Q: What does GGA-PBE give for TiWTe₈ in P422?
A: The shear modulus (Hill average) is 18.01 GPa, the Young's modulus (Hill average) is 45.48 GPa, the elastic constant C11 is 70.36 GPa, the elastic constant C12 is 15.01 GPa, the elastic constant C13 is 9.59 GPa and the elastic constant C33 is 78.11 GPa.

Q: What does GGA-PBE give for Li2Ca4HgCd in R-3m?
A: The energy of formation is -0.27 eV per atom.